Calculated properties

crystal & system & functional & remark & result \\
\hline
the reaction CH2CHC* → CH2* + CHC* on Co/Si-terminated CoSi(100) precovered with 15.4 Si per nm² & 1.17 nm² cell & harmonic transition-state theory on r2SCAN+rVV10//rev-vdW-DF2 & the same calculation in rev-vdW-DF2 missed its lab check on clean surfaces' barriers; the barrier may be too high, as the path starts above the reactants' lowest state; the slab's lower magnetic state isn't used & log10(k$_1$/s⁻¹), forward step, T = 200 °C -13.9; log10(k$_1$/s⁻¹), forward step, T = 300 °C -9.3; log10(k$_1$/s⁻¹), forward step, T = 400 °C -6.1 \\
reaction cyclo[CH2CH2CH2CH2CH]* → cyclo[CH2CH2CH2CHCH]* + H* on Al-terminated γ-TiAl(110) & - & harmonic transition-state theory on RPBE//rev-vdW-DF2 & - & log10(k$_1$/s⁻¹), forward step, T = 200 °C 3.6; log10(k$_1$/s⁻¹), forward step, T = 300 °C 5.2; log10(k$_1$/s⁻¹), forward step, T = 400 °C 6.3; log₁₀(k_−1/s⁻¹), reverse step, per site with θ = 1 for each reacting adsorbate, T = 300 °C 2.7 \\
reaction Ru(chd)(CO)3* → Ru(cyclo[CH2CHCHCHCHCH])(CO)3* + H* on Ru(10-15) & chd: 1,3-cyclohexadiene & harmonic transition-state theory on optB88-vdW//rev-vdW-DF2 & the same calculation in rev-vdW-DF2 missed its lab check on barriers; the barrier may be far too high, as the path may not begin at the reactant's lowest pose; it probably has a faster way to split & log10(k$_1$/s⁻¹), forward step, T = 200 °C 6.2; log10(k$_1$/s⁻¹), forward step, T = 300 °C 7.5; log10(k$_1$/s⁻¹), forward step, T = 400 °C 8.5; log₁₀(k_−1/s⁻¹), reverse step, per site with θ = 1 for each reacting adsorbate, T = 300 °C -6.1; log10 of the probability of reaction per surface impingement from the gas at 300 °C 0.0 \\
formation of 2 SiH$_3$* from Si$_2$H$_6$* on Mo(110) at a precoverage of 2.9 (CH$_3$)$_3$CN nm⁻² & slab area 1.75 × 10⁻¹⁴ cm² per cell & harmonic transition-state theory on rev-vdW-DF2 & this method missed its lab check on clean surfaces' barriers; it may split as it lands; the path may rise further; only an estimate, as no saddle converged & log10(k$_1$/s⁻¹), forward step, T = 200 °C 8.2; log10(k$_1$/s⁻¹), forward step, T = 300 °C 8.7; log10(k$_1$/s⁻¹), forward step, T = 400 °C 9.1 \\